Calculated properties

| compound | space group | functional | result |
|---|---|---|---|
| Tm5B2O6F9 | C2/c | r2SCAN | a-axis electron effective mass 0.83 m_0; m_e* along b 0.94 m_0; conduction-band effective mass normal to the (001) plane 1.1 m_0 |
| Tutton salt (NH4)2Be2NiF8·6H2O | - | r²SCAN+U+rVV10 | m_e* along b 28 m_0; m_e* at 3° from c 46 m_0 |
| CdMg3Cs4F12 | R-3m | r2SCAN | in-plane (ab) electron effective mass 0.69 m_0; electron m* (∥ c) 1.2 m_0 |
| FrGd2CuS4 | Cmcm | r²SCAN+rVV10 | a-axis electron effective mass 0.37 m_0; m_e* along b 1.2 m_0; electron m* (∥ c) 2.0 m_0 |
| ScPtBiO6 | P42nm | r2SCAN | in-plane (ab) electron effective mass 0.47 m_0; electron m* (∥ c) 0.62 m_0 |
| NaAlNbP3O12 | R3c | r2SCAN | in-plane (ab) electron effective mass 5.5 m_0; electron m* (∥ c) 5.2 m_0 |
| Dy4Ba3O9 | R32 | r2SCAN | in-plane (ab) electron effective mass 1.0 m_0; electron m* (∥ c) 0.55 m_0 |
| Ba3GeO5 | I4/mcm | r2SCAN | in-plane (ab) electron effective mass 0.50 m_0; electron m* (∥ c) 0.42 m_0 |